DFT results

[r²SCAN+rVV10] bulk Al2O3 in R-3c, etch reaction 1/2 Al2O3(s) + 3 HCl(g) + TMEDA(g) → AlCl3(TMEDA)(g) + 1.5 H2O(g) (TMEDA = tetramethylethylenediamine): overall energy of reaction per atom etched = -0.36 eV
[ωB97M-V//r²SCAN+rVV10] CdF₂ surface with (111) orientation, reaction Cd* + 2 F* + CH3COOH(g) → Cd vacancy + CdF(CH3COO)(g) + HF(g) at a top Cd atom (originally bonded to 7 F), 1.50 nm² surface cell (remark: r2SCAN+rVV10 missed its lab check on which materials etch): overall energy of reaction per atom etched = 4.37 eV
[ωB97M-V//r²SCAN+rVV10] solid AlF₃ in R-3c, etch reaction AlF3(s) + 3 CH4(g) → Al(CH3)3(g) + 3 HF(g) (remark: only r2SCAN+rVV10 has a lab check's verdict): overall energy of reaction per atom etched = 9.04 eV
[ωB97M-V//r²SCAN+rVV10] MgF2(110), reaction Mg* + 2 F* + SiCl4(g) → Mg vacancy + MgFCl(g) + SiFCl3(g) at a top Mg atom (originally bonded to 5 F), 1.58 nm² cell (remark: r2SCAN+rVV10 missed its lab check on which materials etch): overall energy of reaction per atom etched = 5.22 eV